Computed values

| Crystal | Space group | System | Functional | Remark | Result | observed |
|---|---|---|---|---|---|---|
| cubic zinc telluride(110) slab | - | slab thickness = 8.7 Å | r2SCAN meta-GGA | - | average nearest-neighbor distance 2.598 Å; z_max − z_min of the slab's atomic positions 6.905 Å; minimum interatomic distance 2.589 Å | - |
| Mg2Cd2HgS5 | R3m | (11-20) surface, 4.1 Å film | DFT (PBEsol) | - | IP 6.0 eV | - |
| IrNiSi2 | Pmn21 | (100) surface, 7.0 Å film | DFT (PBE) | - | γ_surf 2.0 J m⁻² | - |
| monoclinic W2V2S5Te3 | Cm, No. 8 | - | r2SCAN+D3(BJ) | - | N(E) within ~0.4 eV of E_F 0.418 states/eV per atom | - |
| ScSbTe3 | - | isolated sheet | revTPSS | - | E_vac − E_CBM 4.8 eV | - |
| rhombohedral Ni2Al5 | R-3m, No. 166 | - | DFT (PBE) | without LO-TO splitting | highest-frequency Γ mode without LO–TO splitting 355 1/cm | - |
| NaLaZrTiO6 | P2/m | - | r2SCAN meta-GGA | doubtful | hole effective mass m_h* harmonically averaged over directions 1.571 m_0 | - |
| cubic LuReNiAl(110) slab | F-43m, No. 216 | slab thickness = 8.9 Å | DFT (PBEsol) | - | N(E) within ~0.2 eV of E_F 1.043 states/eV per atom | - |
| monoclinic BiInS3 | Cm, No. 8 | - | r2SCAN+D3(BJ) | - | D_calc 5.710 g/cm3; average nearest-neighbor distance 2.582 Å; lattice parameter a 13.66 Å; b 3.709 Å; c lattice constant 9.645 Å; conventional unit cell angle β 91.40 ° | - |
| orthorhombic TiPdSi2(010) slab | Pmc21, No. 26 | slab thickness = 14.3 Å | DFT (PBEsol) | - | average nearest-neighbor distance 2.426 Å; z_max − z_min of the slab's atomic positions 13.57 Å; minimum interatomic distance 2.354 Å | - |
| delafossite PdCoO2 | R-3m | (11-20) surface, 7.0 Å film | PET-MAD-S 1.6 (machine-learned potential) | - | γ_surf 2.0 J m⁻² | - |
| tetragonal LaScBi2Al4O12 | P-42m, No. 111 | - | SevenNet-0+D3(BJ) (machine-learned potential) | doubtful: the cell and its end members may not have kept one structure | ΔH_mix relative to LaBiAl2O6 (P42/mcm) and ScBiAl2O6 (P42/mcm) -6.513 meV/atom | - |
| orthorhombic K2PdAs2(100) slab | Cmcm, No. 63 | slab thickness = 9.9 Å | PET-MAD-S 1.6 (machine-learned potential) | - | γ_surf 0.4 J m⁻² | - |
| B3 aluminum monophosphide(110) slab | - | slab thickness = 7.7 Å | DFT (PBE) | - | IP 5.8 eV | - |
| Ge2SiN4 | P21/m | (010) surface, 6.1 Å film | DFT (PBE) | - | E_vac − E_CBM 4.8 eV | - |
| rhombohedral Al7P2As5 | R3m, No. 160 | Mg_Al (site 7 of 7), 1 in every 28 substituted | DFT (PBE) | doubtful: the moment doesn't fit the electron count, so bands are partly filled on this k-mesh | total spin magnetic moment of the cell 0.556 Bohr magnetons; largest local magnetic moment (spin contribution) 0.064 Bohr magnetons | - |
| Al3InSb4 | P-43m | - | r2SCAN meta-GGA | - | ΔH_mix relative to InSb (F-43m) and AlSb (F-43m) 6.984 meV/atom | - |
| orthorhombic ZrSe2 (zirconium(IV) selenide) | Pca21, No. 29 | (100) surface plane, slab thickness = 6.7 Å | DFT (PBEsol) | - | γ_surf 0.8 J m⁻² | - |
| cubic rhenium(VI) oxide | Pm-3m, No. 221 | W_Re, 1 in every 8 substituted | vdW-DF-C09 | doubtful: it includes the strain energy of another functional's geometry | ΔE_sub -2.1 eV | - |
| In2NP | - | (100) surface slab, thickness t ≈ 8 Å (ordered-cell indices), Sb substitution at the outermost P sites | PBE+D3(BJ) | - | IP 5.0 eV | - |
| HfTiGa4 | I-4m2 | neutral Hf-on-Ga antisite (next to 6 Ga, 2 Hf and 4 Ti), 24-atom cell, from the pure elements | PET-OMAD-S (machine-learned potential) | - | ΔE_f 1.0 eV | - |
| antifluorite dimagnesium silicide | - | - | DFT (PBE) | - | aggregate compressional wave velocity V_P 7.653 km/s; aggregate shear-wave velocity V_S 4.815 km/s; elastic Debye temperature θ_D 568.1 K | Debye temperature = 450 K |
| GeSb2Te4 (GST-124) | - | neutral Te_Ge in a sheet, supercell size: 28 atoms, reference: pure elements | BLYP | doubtful: it includes the strain energy of another functional's geometry | ΔE_f 1.0 eV | - |
| orthorhombic Al3PAs2(010) slab | Imm2, No. 44 | slab thickness = 18.0 Å | HSE06@PBE | - | E_vac − E_CBM 4.2 eV | - |
| monoclinic Mg5ZnO6 | C2/m, No. 12 | P_O (next to 4 Mg and 2 Zn), 1 in every 12 substituted | vdW-DF2 | doubtful: it includes the strain energy of another functional's geometry | ΔE_sub 8.3 eV | - |
| tetragonal IrPt3(110) slab | P4/mmm, No. 123 | slab thickness = 7.9 Å | PET-OMat-S (machine-learned potential) | - | γ_surf 2.1 J m⁻² | - |
| orthorhombic manganese monophosphide(001) slab | - | slab thickness = 11.7 Å | MS2 | - | net magnetic moment μ 0.9 μB/atom | - |
| cubic Cu4Br3Cl | P-43m, No. 215 | - | PET-OMAD-S+D3(BJ) (machine-learned potential) | - | polycrystalline shear modulus in the Voigt-Reuss-Hill approximation 9.63 GPa; Hill-averaged Young's modulus 27.49 GPa; frequency of the highest optical mode at Γ in the computed cell 247.9 1/cm; ΔH_mix relative to CuCl (F-43m) and CuBr (F-43m) 2.054 meV/atom; Poisson's ratio ν_H in the Hill approximation 0.427; aggregate compressional wave velocity V_P 3.734 km/s | - |
| hexagonal ScNb(11-20) slab | P-6m2, No. 187 | slab thickness = 9.2 Å | DFT (PBEsol) | - | N(E) within ~0.2 eV of E_F 1.345 states/eV per atom | - |
| Ta2CS | - | (11-20) surface slab, thickness t ≈ 8 Å (ordered-cell indices), N substitution at the outermost C sites | DFT (PBEsol) | - | average nearest-neighbor distance 2.217 Å; vertical height h between the lowest and highest atoms 6.627 Å; shortest interatomic distance between a substituted site and the remainder of the film 2.037 Å | - |
| orthorhombic Ga5P2As3(100) slab | Imm2, No. 44 | slab thickness = 7.9 Å | DFT (PBEsol) | - | IP 5.1 eV | - |
| rutile-type ruthenia | - | Nb_Ru, 1 in every 8 substituted | MACE-MPA-0 (machine-learned potential) | - | ΔE_sub -4.2 eV | - |